DFT results

- InGaZnO<sub>4</sub> in the amorphous state, Ga atom (bonded to 5 O; 3.04 Å from the defect) at an O vacancy with one H 2.6 Å away (charge -1; as H on metal; the missing O was bonded to 1 In, 1 Ga and 1 Zn; the metals nearest to the vacant site are In at 1.5 Å, Ga at 1.6 Å, Ga at 2.6 Å, Ga at 3.5 Å and Ga at 3.6 Å): LAK on r²SCAN geometries (remark: such values missed their lab check; a learned potential made the glass; the structure isn't a minimum in HSE06; metals trap two of the electrons, and in HSE06 such forms are almost never as stable as charge +1) nuclear quadrupole coupling constant C_Q of ⁷¹Ga 9.7 MHz
- a-InGaZnO (In:Ga:Zn = 3:1:2), Ga atom (bonded to 4 O; to 5 O without the defect; 1.96 Å from the defect) at an O vacancy (charge +2; the missing O was bonded to 2 In, 1 Ga and 1 Zn; nearest metals In at 1.9 Å, Ga at 2.0 Å, In at 2.6 Å, In at 2.9 Å and Zn at 3.2 Å): HSE06 on r²SCAN geometries (remark: such values missed their lab check; a learned potential made the glass; includes a lasting rearrangement of the glass) nuclear quadrupole coupling constant C_Q of ⁷¹Ga 20.4 MHz
- a-InGaZnO (In:Ga:Zn = 2:1:1), Ga atom (bonded to 4 O; 3.68 Å from the defect) at interstitial H (charge -1; as H on metal; nearest metals In at 1.8 Å, In at 1.9 Å, Zn at 2.7 Å, Zn at 3.0 Å and In at 3.2 Å): DFT-r2SCAN (remark: such values missed their lab check; a learned potential made the glass; usually not the lowest form at this charge; the sign means little, as η is near 1) nuclear quadrupole coupling constant C_Q of ⁷¹Ga -13.0 MHz, η<sub>Q</sub> 0.99
- a-Ga-Zn-O (cation ratio Ga:Zn = 5:1), Ga atom (bonded to 5 O; 3.87 Å from the defect) at an O vacancy holding two H (charge +2; as one H on metal and a hydroxyl; the missing O was bonded to 3 Ga; nearest metals Ga at 1.8 Å, Ga at 2.0 Å, Ga at 2.2 Å, Ga at 3.1 Å and Zn at 3.6 Å): LAK on r²SCAN geometries (remark: such values missed their lab check; a learned potential made the glass) nuclear quadrupole coupling constant C_Q of ⁷¹Ga 29.7 MHz
- a-In-Ga-O (cation ratio In:Ga = 1:2), Ga atom (bonded to 4 O; 3.72 Å from the defect) at interstitial H (charge -1; as H on metal; nearest metals Ga at 1.8 Å, In at 2.1 Å, In at 2.4 Å, In at 3.3 Å and Ga at 3.5 Å): DFT-r2SCAN (remark: such values missed their lab check; a learned potential made the glass; usually not the lowest form at this charge; includes a lasting rearrangement of the glass) nuclear quadrupole coupling constant C_Q of ⁷¹Ga 22.8 MHz, η<sub>Q</sub> 0.47
- a-InGaZnO (In:Ga:Zn = 1:2:1), Ga atom (bonded to 4 O; 3.55 Å from the defect) at an O vacancy (charge 0; the missing O was bonded to 1 In, 1 Ga and 1 Zn; nearest metals Ga at 1.7 Å, Zn at 1.7 Å, In at 2.9 Å, Ga at 3.1 Å and Ga at 3.2 Å): DFT-r2SCAN (remark: such values missed their lab check; a learned potential made the glass; includes a lasting rearrangement of the glass) nuclear quadrupole coupling constant C_Q of ⁷¹Ga 9.9 MHz, η<sub>Q</sub> 0.63
- a-In-Ga-O (cation ratio In:Ga = 1:1), Ga atom (neighbours O at 1.81, 1.84, 1.88 and 1.89 Å; nearest metal Ga at 3.18 Å; 2.4 Å from the defect) at interstitial H (charge +1; as a hydroxyl; nearest metals Ga at 2.4 Å, Ga at 2.7 Å, In at 2.8 Å, In at 2.8 Å and In at 2.8 Å): HSE06 on r²SCAN geometries (remark: such values missed their lab check; a learned potential made the glass) nuclear quadrupole coupling constant C_Q of ⁷¹Ga -16.2 MHz, η<sub>Q</sub> 0.32
- a-InGaZnO (In:Ga:Zn = 3:1:1), Ga atom (neighbours O at 1.82, 1.88 and 1.92 Å; H at 1.62 Å; nearest metal Ga at 3.09 Å; 1.62 Å from the defect) at an O vacancy holding two H (charge +2; as one H on metal and a hydroxyl; the missing O was bonded to 2 In and 1 Ga; nearest metals Ga at 1.7 Å, In at 2.3 Å, In at 2.9 Å, In at 3.3 Å and Zn at 3.4 Å): DFT-r2SCAN (remark: such values missed their lab check; a learned potential made the glass; includes a lasting rearrangement of the glass) nuclear quadrupole coupling constant C_Q of ⁷¹Ga 16.8 MHz, η<sub>Q</sub> 0.62
- a-In-Ga-O (cation ratio In:Ga = 1:5), Ga atom (bonded to 4 O; 3.40 Å from the defect) at an O vacancy holding one H (charge -1; as H on metal; the missing O was bonded to 1 In and 2 Ga; nearest metals Ga at 1.4 Å, Ga at 1.6 Å, In at 2.4 Å, Ga at 2.8 Å and Ga at 3.4 Å): HSE06 on r²SCAN geometries (remark: such values missed their lab check; a learned potential made the glass; metals trap two of the electrons, and in HSE06 such forms are almost never as stable as charge +1) nuclear quadrupole coupling constant C_Q of ⁷¹Ga 10.9 MHz
- a-InGaZnO (In:Ga:Zn = 1:4:1), Ga atom (bonded to 4 O at 1.81 to 1.90 Å) (the higher in coupling of 2 such), quenched structure 5, no defects: r²SCAN with semicore states (remark: such values missed their lab check; a learned potential made the glass) nuclear quadrupole coupling constant C_Q of ⁷¹Ga 18.2 MHz
- a-InGaZnO (In:Ga:Zn = 5:1:3), Ga atom (bonded to 4 O at 1.81 to 1.89 Å) (the higher in coupling of 2 such), quenched structure 5, no defects: r²SCAN with semicore states (remark: such values missed their lab check; a learned potential made the glass) nuclear quadrupole coupling constant C_Q of ⁷¹Ga -11.3 MHz
- amorphous Ga-Zn oxide (Ga:Zn = 1:1), Ga atom (bonded to 4 O at 1.84 to 1.92 Å), defect-free, quenched sample 3: r²SCAN with semicore states (remark: such values missed their lab check; a learned potential made the glass) nuclear quadrupole coupling constant C_Q of ⁷¹Ga 14.8 MHz
- a-InGaZnO (In:Ga:Zn = 1:1:2), Ga atom (bonded to 4 O; 3.22 Å from the defect) at an O vacancy holding one H (charge +1; as H on metal; the missing O was bonded to 1 In, 1 Ga and 2 Zn; nearest metals Ga at 1.8 Å, Zn at 2.2 Å, In at 2.5 Å, Zn at 2.9 Å and Ga at 3.2 Å): HSE06 on r²SCAN geometries (remark: such values missed their lab check; a learned potential made the glass) nuclear quadrupole coupling constant C_Q of ⁷¹Ga 19.2 MHz
- a-Ga-Zn-O (cation ratio Ga:Zn = 2:1), Ga atom (with a share of the trapped electrons; neighbours O at 1.87, 1.90 and 1.91 Å; nearest metal Ga at 2.41 Å; 2.29 Å from the defect) at interstitial H (charge -1; as a hydroxyl; nearest metals Ga at 2.3 Å, Zn at 2.5 Å, Ga at 2.7 Å, Zn at 2.8 Å and Ga at 2.9 Å): HSE06 on r²SCAN geometries (remark: such values missed their lab check; a learned potential made the glass; metals trap two of the electrons) nuclear quadrupole coupling constant C_Q of ⁷¹Ga -26.5 MHz, η<sub>Q</sub> 0.34
- a-Ga-Zn-O (cation ratio Ga:Zn = 1:5), Ga atom (bonded to 4 O at 1.79 to 1.89 Å), quenched structure 4, no defects: LAK on r²SCAN geometries (remark: such values missed their lab check; a learned potential made the glass) nuclear quadrupole coupling constant C_Q of ⁷¹Ga -17.1 MHz
- amorphous In-Ga-Zn oxide (In:Ga:Zn = 3:2:1), Ga atom (bonded to 5 O at 1.86 to 2.16 Å), defect-free, quenched sample 8: LAK on r²SCAN geometries (remark: such values missed their lab check; a learned potential made the glass) nuclear quadrupole coupling constant C_Q of ⁷¹Ga -17.9 MHz
- a-Ga-Zn-O (cation ratio Ga:Zn = 1:2), Ga atom (bonded to 4 O at 1.83 to 1.87 Å) (the 3rd highest in coupling of 3 such), quenched structure 5, no defects: r²SCAN with semicore states (remark: such values missed their lab check; a learned potential made the glass; the sign means little, as η is near 1) nuclear quadrupole coupling constant C_Q of ⁷¹Ga -9.7 MHz
- a-InGaZnO (In:Ga:Zn = 2:1:3), Ga atom (bonded to 4 O at 1.81 to 1.84 Å), quenched structure 3, no defects: LAK on r²SCAN geometries (remark: such values missed their lab check; a learned potential made the glass) nuclear quadrupole coupling constant C_Q of ⁷¹Ga 9.4 MHz
- a-InGaZnO (In:Ga:Zn = 1:3:2), Ga atom (bonded to 4 O; 3.55 Å from the defect) at interstitial H (charge -1; as a hydroxyl; nearest metals Zn at 2.4 Å, Zn at 2.4 Å, Zn at 2.4 Å, Ga at 2.6 Å and In at 2.7 Å): LAK on r²SCAN geometries (remark: such values missed their lab check; a learned potential made the glass; metals trap two of the electrons, and in HSE06 such forms are almost never as stable as charge +1; includes a lasting rearrangement of the glass) nuclear quadrupole coupling constant C_Q of ⁷¹Ga -20.8 MHz
- a-In-Ga-O (cation ratio In:Ga = 3:1), Ga atom (neighbours O at 1.85, 1.85 and 1.89 Å; H at 1.65 Å; nearest metal In at 3.33 Å; 1.65 Å from the defect) at an O vacancy with one H 3.7 Å away (charge -1; as H on metal; the missing O was bonded to 2 In and 1 Ga; the metals nearest to the vacant site are In at 2.0 Å, In at 2.0 Å, In at 3.4 Å, In at 3.4 Å and In at 3.5 Å): DFT-r2SCAN (remark: such values missed their lab check; a learned potential made the glass; metals trap two of the electrons, and in HSE06 such forms are almost never as stable as charge +1) nuclear quadrupole coupling constant C_Q of ⁷¹Ga 22.8 MHz, η<sub>Q</sub> 0.59
- amorphous In-Ga-Zn oxide (In:Ga:Zn = 2:1:2), Ga atom (bonded to 5 O at 1.88 to 2.06 Å), defect-free, quenched sample 7: LAK on r²SCAN geometries (remark: such values missed their lab check; a learned potential made the glass) nuclear quadrupole coupling constant C_Q of ⁷¹Ga -17.0 MHz
- Ga<sub>2</sub>O<sub>3</sub> in the amorphous state, Ga atom (neighbours O at 1.82, 1.88 and 1.89 Å; H at 1.54 Å; nearest metal Ga at 2.89 Å; 1.54 Å from the defect) at interstitial H (charge -1; as H on metal; nearest metals Ga at 1.5 Å, Ga at 2.5 Å, Ga at 2.8 Å, Ga at 3.0 Å and Ga at 3.2 Å): HSE06 on r²SCAN geometries (remark: such values missed their lab check; a learned potential made the glass; usually not the lowest form at this charge; includes a lasting rearrangement of the glass) nuclear quadrupole coupling constant C_Q of ⁷¹Ga -27.3 MHz, η<sub>Q</sub> 0.34
- a-InGaZnO (In:Ga:Zn = 2:3:1), Ga atom (bonded to 5 O; to 4 O without the defect; 2.49 Å from the defect) at interstitial H (charge -1; as a hydroxyl; nearest metals In at 2.3 Å, Ga at 2.5 Å, Ga at 2.6 Å, Ga at 2.7 Å and Zn at 3.0 Å): DFT-r2SCAN (remark: such values missed their lab check; a learned potential made the glass; metals trap two of the electrons, and in HSE06 such forms are almost never as stable as charge +1; includes a lasting rearrangement of the glass) nuclear quadrupole coupling constant C_Q of ⁷¹Ga -8.3 MHz, η<sub>Q</sub> 0.60